crystal, case, theory, remark, result
R-type MoSe2 homobilayer switching from AbA BcB to AbA CaC stacking by interlayer sliding, "strain: +4% biaxial, stacking order: bottom → top, anions: uppercase", optB86b-vdW, not checked against measurements; sensitive to the choice of valence shells, formation energy of a shear domain wall within the FK model 0.850 eV/nm; tensile domain wall energy γDW from the Frenkel-Kontorova model 1.370 eV/nm; Frenkel–Kontorova soliton width for a tensile wall 5.14 nm
amorphous SiO2 with 4.1 OH per nm², "reaction O-H* + MoF6 → O-MoF5* + HF at a full inhibitor layer of butylphosphonic acid (bound by BuPO3H2 + OH* → PC4H10O3* + H2O; 3.4 per nm²), less one molecule per cell,, 1.45 nm² cell, gas at 10 Pa", transition-state theory on HSE06-D3(BJ)//r²SCAN+rVV10, not checked against measurements; an unconfirmed saddle; one patch of a glass that a learned potential made; the slab has a lower form; with estimated vibrations, base-10 logarithm of the unimolecular rate constant from the adsorbed state in s⁻¹ at 400 °C 1.8
amorphous In-Ga oxide (In:Ga = 1:5), "O atom (bonded to 3 Ga; 3.94 Å from the defect) at interstitial H (charge +1; as a hydroxyl; nearest metals Ga at 2.3 Å, Ga at 2.4 Å, Ga at 2.5 Å, In at 3.1 Å and In at 3.2 Å)", LAK on r²SCAN geometries, such values missed their lab check; a learned potential made the glass, electric quadrupole coupling constant C_Q of the O-17 nucleus 4.59 MHz
Sc-for-Al substitution at the CSL interface of Al3Sc(111) and WC-type TaN(0001) (N-terminated), "TaN strained -1.6% and -1.6% to fit a 1:4 surface-cell match at 0°, antisite density one per 0.87 nm²", RPBE, "not checked against measurements; an idealized interface, with no sites tried inside the TaN", "E_seg,min (from a substitutional site in bulk Al3Sc, negative if bound) -1.59 eV"
gas-phase reaction Sb(OEt)3 + NH3 → Sb(NH2)(OEt)2 + EtOH, -, PBE0-D3(BJ), not checked against measurements, "ΔH(298 K) of reaction 31.3 kJ/mol; reaction entropy change at 298 K, 1 bar 30 J/(mol K)"
extra Bi atom in OSG (SiCOH) in which one quarter of the bridges are CH2, "charge state q = 0, arithmetic mean over cells", DD-PBE0 on r²SCAN geometries, not checked against measurements; the glass is a bond-switching model; a saddle is unconfirmed, migration barrier over 10 Å from the lowest-energy site 1.81 eV
gaseous MoH(CO)3⁻, "singlet, anion of: tricarbonylhydridomolybdenum", ωB97X-D3(BJ), -, d(Mo–H) 1.913 angstrom; centre-to-ligand Mo–C distance 1.905 angstrom; C–Mo–C interatomic angle 83 deg; angle C-Mo-H 130 deg
single Rh adatom on clean MgO(100), -, PBEsol, the same calculation in r2SCAN+rVV10 missed its lab check on barriers, adatom migration barrier for hopping in the most favourable direction 0.128 eV
centrosymmetric orthorhombic (Pbcn) HfO2 with In dopants on 12.5% and Nb dopants on 12.5% of the metal sites, "stress-free, Hf24In4Nb4O64 SQS supercell, one configuration", PBEsol, not checked against measurements, ΔE vs. Pca2_1 25.3 meV per formula unit
pair of neutral Ar and Mo atoms in vacuum, "energies in the center-of-mass system, collision at zero impact parameter, lowest state found", scalar-relativistic CCSD(T), not checked against measurements, apsis of the collision at 1 eV 2.346 angstrom; apsis of the collision at 3 eV 2.012 angstrom; apsis of the collision at 10 eV 1.657 angstrom; apsis of the collision at 30 eV 1.365 angstrom; apsis of the collision at 100 eV 1.054 angstrom; apsis of the collision at 300 eV 0.808 angstrom
"2×1-reconstructed Si(001), otherwise H-terminated", "reaction NH3(g) → NH2* + H* (dissociative adsorption) at the two atoms of one dimer (bare Si and bare Si), A = 2.36 nm² per surface cell", RPBE//r²SCAN+rVV10, not checked against measurements, adsorption energy before reaction (negative if bound) -0.92 eV; reaction energy relative to the separated reactants -1.85 eV
pair of neutral Li and Al atoms in vacuum, "lowest electronic state found, relative to the separated-atom limit", scalar-relativistic PBE0, not checked against measurements, potential energy of interaction with the atoms 0.05 Å apart 8102.7 eV; potential energy of interaction with the atoms 0.07 Å apart 5202.4 eV; potential energy of interaction with the atoms 0.1 Å apart 3125.6 eV; potential energy of interaction with the atoms 0.125 Å apart 2205.6 eV; potential energy of interaction with the atoms 0.15 Å apart 1626.0 eV; potential energy of interaction with the atoms 0.2 Å apart 972.0 eV